Q: What does r²SCAN give for a Ta atom occupying a Sn lattice site in stannite copper zinc tin sulphide (1-in-4 replacement)?
A: The lattice constant a is 5.420 Å, the lattice constant c is 10.73 Å, the mean distance from the doped site to its 4 nearest neighbours is 2.338 Å and the change in volume per atom is -0.552 %.

Q: What does r²SCAN give for MgPt5Pd2 (I4/mmm)?
A: The density of states within about 0.2 eV of the Fermi level is 0.945 states/eV per atom.

Task: estimate the r2SCAN+D3(BJ) result for RbBeF3 (P2_12_12_1).
Answer: volume 15.6 Å³ per atom

Task: estimate the r²SCAN result for a Ni atom occupying a Zn lattice site (site 2 of 2) in MgRh4Zn2Ge (P4/mmm) (1-in-8 replacement).
Answer: density of states within about 0.4 eV of the Fermi level 0.375 states/eV per atom, spin polarisation near the Fermi level -12.17 %, net spin moment of the cell 1.845 μB and largest spin moment on one atom 1.092 μB

Task: estimate the HSE06 result for Sn2GeSi (P21/m).
Answer: calculated band gap 0.57 eV

Task: estimate the PBEsol result for SrPdZn (Pnma).
Answer: elastic Debye temperature 231.6 K

Task: estimate the LDA result for cubic cadmium monosulfide (F-43m).
Answer: birefringence (extraordinary less ordinary index) 0.000
Experiment gives CdS (P63mc) a size of the birefringence of 0.023 (cadmium yellow pigment).

Task: estimate the HSE12 result for a sheet of Ti3VTe8 (R-3m) (layer count 2).
Answer: density of states within about 0.2 eV of the Fermi level 0.150 states/eV per atom, spin polarisation near the Fermi level 10.06 % and largest spin moment on one atom 2.015 μB

Task: estimate the r²SCAN result for the (100) surface of Pd2In (Pnma) (8.4 Å film).
Answer: density of states within about 0.2 eV of the Fermi level 0.417 states/eV per atom

Task: estimate the r²SCAN result for MgNi5P2 (Immm).
Answer: energy of formation -0.51 eV per atom

Task: estimate the PBEsol result for a neutral Ca vacancy (next to 12 Au and 4 Sn) in Ca3Au8Sn3 (P-1) (28-atom cell).
Answer: density of states within about 0.4 eV of the Fermi level 0.384 states/eV per atom

Q: What does PBEsol give for Ta2WC3 (I4/mmm)?
A: The volume is 10.7 Å³ per atom.

Q: What does MACE-MPA-0 (machine-learned potential) give for Cu4Sn3Bi (Pmm2)?
A: The volume is 20.0 Å³ per atom.

Q: What does HSE12 give for an In atom occupying a Sn lattice site in Pd8AuSn2 (P-1) (1-in-6 replacement)?
A: The density of states within about 0.4 eV of the Fermi level is 0.275 states/eV per atom.

Task: estimate the PBEsol result for SrMgZnGe2 (F222).
Answer: density of states within about 0.4 eV of the Fermi level 0.335 states/eV per atom

Task: estimate the PBEsol result for a neutral Cl monovacancy in CaTlSbCl6 (P312) (27-atom cell, μi = μi(pure element)).
Answer: defect formation energy 2.85 eV

Task: estimate the SOGGA11 result for neutral Sc on the Zn site in ScCoPdZn (F-43m) (32-atom simulation cell).
Answer: density of states within about 0.4 eV of the Fermi level 0.558 states/eV per atom

Q: What does PBEsol give for a (0 0 1)-oriented surface of yttrium disulfide (P2_1/c) (7.7 Å thick film)?
A: The mean distance to the nearest neighbour is 2.442 Å, the distance between the film's outermost nuclei is 6.662 Å and the shortest distance between two atoms is 2.134 Å.

Q: What does v2-sregTM give for a (1 0 0)-oriented surface of Ca5LaN4 (C2/m) (7.6 Å thick film)?
A: The work function is 3.24 eV.

Q: What does LDA give for a (001) film of Ag4SnSe5 (about 8 Å thick, with Ti for the outermost Sn)?
A: The density of states within about 0.2 eV of the Fermi level is 0.451 states/eV per atom.

Q: What does LDA give for a (11-20)-oriented surface of Pb3SnS3Se (R3m) (4.2 Å thick film)?
A: The ionization potential is 4.89 eV.

Q: What does HSE06 give for a neutral Sr-on-Pb antisite in Sr4PbO5 (I4) (40-atom cell, from the pure elements)?
A: The defect formation energy is -3.48 eV.

Task: estimate the r²SCAN result for a Ba atom occupying a Cs lattice site in CsTlIn2I4 (P2/m) (1-in-4 replacement).
Answer: substitution energy -0.08 eV

Q: What does WC give for CaAg2Ga2 (P4/nmm) (remark: doubtful: it includes the strain energy of another functional's geometry)?
A: The energy of formation is -0.30 eV per atom.

Task: estimate the PET-OMAD-S+D3(BJ) (machine-learned potential) result for the (100) surface of NaAgN2O4 (Fdd2) (9.6 Å film).
Answer: surface energy 0.28 J/m²

Q: What does PET-MAD-S 1.6 (machine-learned potential) give for a Cd atom occupying an In lattice site (site 3 of 5) in In5GaP2Sb4 (P1) (1-in-10 replacement)?
A: The substitution energy is 0.50 eV.

Task: estimate the r2SCAN+D3(BJ)-ATM result for a P atom occupying an O lattice site (site 2 of 4) in carlfriesite (CaTe3O8) (1-in-16 replacement).
Answer: net spin moment of the cell 1 μB and largest spin moment on one atom 0.172 μB

Q: What does HSE06 give for a Ni atom occupying a Mn lattice site in orthorhombic potassium trifluoromanganate (Pnma) (1-in-8 replacement) (remark: not the ground state)?
A: The lattice constant a is 5.908 Å, the lattice constant b is 8.389 Å, the lattice constant c is 5.919 Å, the mean distance from the doped site to its 6 nearest neighbours is 2.030 Å and the change in volume per atom is -1.372 %.

Task: estimate the HSE06 result for Pd9PtAl4 (P1) (two solute atoms far from each other) (remark: doubtful: it includes the strain energy of another functional's geometry).
Answer: interaction energy of the pair (negative for attraction) 0.190 eV

Q: What does PET-OMAD-S (machine-learned potential) give for a Ti atom occupying a W lattice site in HfNb3WC5 (R3m) (1-in-4 replacement)?
A: The substitution energy is -2.66 eV.

Task: estimate the PBEsol result for a (1 0 0)-oriented surface of HfCo2Al5 (I4/mmm) (9.8 Å thick film).
Answer: density of states within about 0.2 eV of the Fermi level 0.668 states/eV per atom

Q: What does MGGAC give for a (11-20)-oriented surface of elemental iron (P6/mmm) (7.6 Å thick film)?
A: The density of states within about 0.2 eV of the Fermi level is 0.912 states/eV per atom, the spin polarisation near the Fermi level is -74.13 % and the largest spin moment on one atom is 2.856 μB.